r²SCAN predicts that Y diffusion via vacancies in V2AlC (vanadium aluminium carbide) (space group P63/mmc, no. 194) (substitutional on the Al site, paired with V_Al) (remark: this method missed its lab check; an upper bound) has an activation energy of diffusion at a fixed vacancy concentration of 0.49 eV. harmonic transition-state theory on RPBE//rev-vdW-DF2 gives NH3* + F* → NH2* + HF* on Mo(321) predosed to 10.8 F per nm² (A = 1.11 nm²) (remark: a lower minimum lies just before the saddle) a base-10 logarithm of the per-site forward rate constant in s⁻¹ at 200 °C and unit coverages of 2.2, a base-10 logarithm of the per-site forward rate constant in s⁻¹ at 300 °C and unit coverages of 4.0 and a base-10 logarithm of the per-site forward rate constant in s⁻¹ at 400 °C and unit coverages of 5.2. ωB97M-V/SMD//B3LYP-D4 gives the second transition state in the aqueous cleavage of the Mo-O bond of MoO2(OH)-OMoO2OH (a cluster model of MoO3) by H3PO4 (no further explicit waters, etchant at 1 mol/L, a path on which the metal first binds the new group; at this point: H transfer) a Mo–O(leaving group) Wiberg bond index of 0.33, an intrinsic atomic orbital (IAO) charge on the Mo center of 1.93 e and an IAO charge q(O) of the leaving atom of -0.81 e. HSE gives the Ta_Hf-Lu_Hf associate in monoclinic hafnium(IV) oxide (space group P21/c, no. 14) (charge -1, spin 1/2, about C1 symmetry, nucleus: Hf with 7 O at 2.04 to 2.24 Å, 3.41 Å from the atom with the most spin) (remark: hardly checked against measurements for such a metal; the isotropic part lacks core polarization) a ¹⁷⁷Hf isotropic hyperfine parameter a_iso of 20.9 MHz and a dipolar ¹⁷⁷Hf hyperfine coupling constant T (A∥ = a_iso + 2T) of -0.38 MHz.